Simulation summary

r2SCAN+D3(BJ) gives a two-dimensional crystal of monoclinic Sn2S3Se (Cm) (3 ML) (remark: doubtful) an electron band mass of 0.38 mₑ.
GLLB-SC predicts that orthorhombic Sn2AsBr (Pmn21) has an electron band mass of 0.24 mₑ.
r2SCAN+D4 gives InAlS3 (Cm) (remark: doubtful) an electron band mass of 0.41 mₑ.
r2SCAN gives monoclinic NaLiAl2O4 (C2/m) an electron band mass of 0.45 mₑ.